First-principles data

crystal & space group & system & functional & result \\
\hline
Mg2RhAl3 & No. 166 & Rh-site Ru (Ru(Rh)), site fraction 1/4 & DFT (r2SCAN) & lattice constant a 5.274 Å; unit-cell parameter c 12.43 Å; doped-site bond distance d_avg, averaged over the 6 nearest neighbours 2.566 Å; volume change per atom -0.057 % \\
SrIr2Ge2 & No. 139 & - & r2SCAN+SOC & density of states N(E) averaged over approximately EF ± 0.2 eV 0.242 states/eV per atom \\